Compound; Symmetry; Functional; Result
ScPdAs; P-62m; DFT-r2SCAN; ρλ product along the least favorable axis 130 ×10⁻¹⁶ Ω m²
rhombohedral LaSc2Fe9 intermetallic; R-3m; DFT-r2SCAN; net spin moment 1.59 Bohr magnetons per atom
orthorhombic barium beryllium zirconium sulfide (Ba2BeZrS5); Cmc2_1; r²SCAN + spin-orbit coupling; "spin splitting ΔEVB 0.00 meV; VB spin-splitting coefficient α 0.13 eV Å; SOC-induced conduction-band spin splitting 0.00 meV"
monoclinic Rh2Pt5 intermetallic; C2/m; DFT-r2SCAN; mean Rh spin magnetic moment including the spin polarization it induces 1.02 μ_B
rhombohedral barium oxide (Ba4O3); R-3m; r²SCAN+rVV10; "Drude plasma energy ħΩ_p 2.39 eV; r.m.s. Fermi speed 3.72 ×10⁵ m/s; bulk resistivity × electron mean free path 33.6 ×10⁻¹⁶ Ω m²; minimum plasma energy ħω_p 1.59 eV; maximum plasma frequency 2.70 eV; ρλ along the most favorable axis 27.1 ×10⁻¹⁶ Ω m²"
monoclinic SrB2Se4; P2_1/c; DFT-r2SCAN; "electron effective mass at 7° from c* 2.1 m₀; me* along b 2.2 m₀; electron m* at 7° relative to the a axis 3.3 m₀"
tetragonal francium palladium fluoride (Fr3PdF5); P4/mbm; DFT-r2SCAN; "avg. Bader vol. (Fr) 38.9 Å³; avg. Bader vol. (Pd) 21.5 Å³; avg. Bader vol. (F) 16.3 Å³"
tetragonal K2H2S; I4/mmm; r²SCAN + spin-orbit coupling; "spin splitting ΔEVB 0.00 meV; VB spin-splitting coefficient α 0.00 eV Å; SOC-induced conduction-band spin splitting 0.00 meV; SOC-induced spin-splitting parameter α (conduction band) 0.00 eV Å"